According to r2SCAN+rVV10, one O atom on free-standing monolayer h-BN with a six-atom hole (one ring) (where it lands) has a d⊥ from the sheet midplane of 0.07 Å, a q_Bader(O) of -0.88 e, a PAW-sphere magnetic moment of O of 0.00 Bohr magnetons, a d_min(guest O–sheet B) of 1.49 Å, a d_min(guest O–sheet N) of 1.50 Å and a maximum atomic displacement Δr_max within the membrane of 0.47 Å.
At the r2SCAN+rVV10 level, one Si atom on free-standing monolayer 1H-WS2 with a double S vacancy spanning both faces at minimum separation (at the transition state for passing through) (remark: bonds of the sheet break open) shows a d⊥ from the sheet midplane of 0.00 Å, a q_Bader(Si) of 0.84 e, a PAW-sphere magnetic moment of Si of 0.00 Bohr magnetons, a d_min(guest Si–sheet W) of 2.27 Å, a maximum atomic displacement Δr_max within the membrane of 0.63 Å and a substrate deformation energy of 5.14 eV.